MoRu2Ni2 (space group I4mm), Pb substituting for Mo, 1 in 5 by r2SCAN+rVV10 -> electronic DOS in a window of about ±0.4 eV centered on the Fermi energy 1.198 states/eV per atom
Co3Fe4Ni2Pt (space group #38), (010) facet, d_slab = 5.4 Å by HISS (remark: doubtful: it includes the strain energy of another functional's geometry) -> surface energy σ 1.6 J m⁻²
HfPtS8Sn2 (space group #156), neutral Sn on the S site (Sn_S) (site 7 of 8), 36-atom supercell by HISS -> computed largest gap near E_F 0.536 eV, computed energy gap between occupied and unoccupied states 0.532 eV
Ag2GeTe3 (space group #9), substitutional Nb impurity at the Ge site (Nb_Ge), 1 in every 6 substituted by r²SCAN -> energy of substitution -0.3 eV